Q: What does DD-PBE0 on HSE06 geometries give for a defect pair of a scandium dopant on a hafnium site and a zirconium dopant on a hafnium site in m-HfO2 (charge 0, spin 1/2, about C1 symmetry, nucleus: Hf with 7 O at 2.04 to 2.23 Å, 2.23 Å from the atom with the most spin) (remark: the isotropic part lacks core polarization)?
A: The isotropic ¹⁷⁷Hf hyperfine coupling a is -13.9 MHz and the axial ¹⁷⁷Hf hyperfine coupling b (A∥ = a + 2b) is -0.65 MHz.